Computed values

Task: estimate the r2SCAN result for Rh2 Sr5 Zn5 in C2/m, monoclinic.
Answer: shear modulus μ 16.4 GPa, tensile modulus 41.9 GPa, Poisson's ratio ν 0.28, density 4.95 g/cc, K 31.2 GPa and universal anisotropy factor AU 0.34

Q: What does r2SCAN give for Ag1 O12 Pu4 in C2/m, monoclinic?
A: The volume magnetization μ0M is 0.29 T and the electron spin polarisation at εF is 100 %.

Task: estimate the r2SCAN result for Cs2 Mo3 O12 Pa1 in R-3m, rhombohedral.
Answer: density of states at the Fermi level with spin-orbit coupling 0.35 per eV per atom

Task: estimate the r2SCAN+SOC result for As1 Cd1 F1 O2 in P2_1/m, monoclinic.
Answer: spin splitting ΔEVB 0.00 meV, valence-band spin-splitting coefficient α 0.00 eV Å, spin splitting of the conduction band 0.00 meV and CB spin-splitting coefficient α 0.00 eV Å

Q: What does r2SCAN give for La4Ru2Zn in R-3m?
A: The D(EF) is 0.74 per eV per atom.

Task: estimate the r2SCAN result for Ag2 Ba1 Sr2 in P2_1/m, monoclinic.
Answer: partial DOS of Ba 5d states at EF per eV and Ba atom 0.89, partial DOS of Sr 4d states at EF per eV and Sr atom 0.75 and partial DOS of Ag 4d states at EF per eV and Ag atom 0.022

Task: estimate the r2SCAN result for Mg2 Y1 Zn4 in Immm, orthorhombic.
Answer: optical reflectivity R at 450 nm 62 %, optical reflectivity R at 550 nm 65 %, optical reflectivity R at 633 nm 69 % and optical reflectivity R at 650 nm 69 %

Q: What does r2SCAN give for Ga1 Mg7 in P-6m2, hexagonal?
A: The small-sphere absorption in water over the 400–700 nm range is 4.9 μm²/μm³ and the small-sphere absorption in water over the 700–1350 nm range is 1.4 μm²/μm³.

Q: What does r2SCAN+rVV10 give for In3TeCl7 in Cm?
A: The occupied Te 5p band center relative to the valence band maximum is -0.94 eV, the occupation n_3p per Cl atom is 5.4 and the occupied Cl 3p band center relative to the valence band maximum is -2.44 eV.

Task: estimate the r2SCAN result for Fe4 Zn8 Zr1 in I4/mmm, tetragonal.
Answer: ε2^inter(3 eV) 16 and ε2^inter(5 eV) 11

Task: estimate the r2SCAN result for Sc5SbSe5 in C2/m.
Answer: 44 component of the elastic stiffness tensor in Voigt notation 34.0 GPa, 55 component of the elastic stiffness tensor in Voigt notation 55.7 GPa, 66 component of the elastic stiffness tensor in Voigt notation 34.7 GPa, 15 component of the elastic stiffness tensor in Voigt notation -11.7 GPa, 25 component of the elastic stiffness tensor in Voigt notation 1.1 GPa and 35 component of the elastic stiffness tensor in Voigt notation 17.2 GPa

Task: estimate the r2SCAN result for C2 U1 V1 in Pnma, orthorhombic.
Answer: 44 component of the elastic stiffness tensor in Voigt notation 151 GPa, 55 component of the elastic stiffness tensor in Voigt notation 159 GPa and 66 component of the elastic stiffness tensor in Voigt notation 150 GPa